Within DFT-r2SCAN, La4Mg3Fe2 [P2/m, #10] is found to have a smallest iron–iron separation d_min of 2.24 Å, a minimum lanthanum–iron bond distance d_min of 2.94 Å, a minimum magnesium–iron bond distance d_min of 3.20 Å and a smallest magnesium–magnesium separation d_min of 3.25 Å.